Computed values

a SiGe channel with an a-Al₀.₇Sm₀.₃O₁.₅ dielectric was studied in dielectric-dependent PBE0 (remark: a learned potential made the glass; this method failed its lab check; 4f levels left out), where its calculated insulator band gap equals 6.583 eV.
Within dielectric-dependent PBE0, amorphous Sc1O1.29N0.14 on InAlAs2 (remark: a learned potential made the glass; this method failed its lab check) is found to have a calculated insulator band gap of 5.055 eV.
Within dielectric-dependent PBE0, a gallium nitride channel with an a-Sc₀.₆Zr₀.₄O₁.₇ dielectric (remark: a learned potential made the glass) is found to have a calculated insulator band gap of 5.635 eV.
Within dielectric-dependent PBE0, a silicon channel with an a-Al₂Hf₂O₇ dielectric (remark: a learned potential made the glass; this method failed its lab check) is found to have a calculated insulator band gap of 6.642 eV.
Within dielectric-dependent PBE0, a gallium nitride channel with an a-Y₀.₉Nb₀.₁O₀.₉₇N₀.₄₂ dielectric (remark: a learned potential made the glass) is found to have a calculated insulator band gap of 3.967 eV.
a gallium nitride channel with an a-Y₀.₈Al₀.₂O₁.₅ dielectric was studied in dielectric-dependent PBE0 (remark: a learned potential made the glass), where its calculated insulator band gap equals 6.093 eV.
Within dielectric-dependent PBE0, a gallium nitride channel with an a-Hf₀.₅Sc₀.₅O₁.₀₇N₀.₄₆ dielectric (remark: a learned potential made the glass) is found to have a calculated insulator band gap of 4.153 eV.
a gallium nitride channel with an a-Sc₀.₇Si₀.₃ON₀.₄₃ dielectric was studied in dielectric-dependent PBE0 (remark: a learned potential made the glass), where its calculated insulator band gap equals 4.847 eV.
a 3C-SiC channel with an a-AlN dielectric was studied in dielectric-dependent PBE0 (remark: a learned potential made the glass; this method failed its lab check), where its calculated insulator band gap equals 3.638 eV.
Within dielectric-dependent PBE0, a 1L-MoTe₂ channel with an a-Sc₂O₃ dielectric (remark: a learned potential made the glass; this method failed its lab check) is found to have a calculated insulator band gap of 5.777 eV.
Within dielectric-dependent PBE0, a 4H-SiC channel with an a-Hf₀.₉Y₀.₁O₁.₆₇N₀.₁₉ dielectric (remark: a learned potential made the glass) is found to have a calculated insulator band gap of 5.245 eV.
a 4H-SiC channel with an a-Si₀.₉Al₀.₁N₁.₃ dielectric was studied in dielectric-dependent PBE0 (remark: a learned potential made the glass), where its calculated insulator band gap equals 4.741 eV.
amorphous Ge0.5Hf0.5O1.45N0.36 on GaN was studied in dielectric-dependent PBE0 (remark: a learned potential made the glass), where its calculated insulator band gap equals 5.040 eV.
Within dielectric-dependent PBE0, a gallium nitride channel with an a-Y₀.₈Hf₀.₂O₁.₁₆N₀.₂₉ dielectric (remark: a learned potential made the glass) is found to have a calculated insulator band gap of 4.256 eV.
a germanium channel with an a-Si₀.₆B₀.₄O₀.₇₂N₀.₇₂ dielectric was studied in dielectric-dependent PBE0 (remark: a learned potential made the glass; this method failed its lab check), where its calculated insulator band gap equals 6.737 eV.
Within dielectric-dependent PBE0, a gallium nitride channel with an a-P₀.₈Dy₀.₂O₁.₆₇N₀.₄₂ dielectric (remark: a learned potential made the glass; 4f levels left out) is found to have a calculated insulator band gap of 8.069 eV.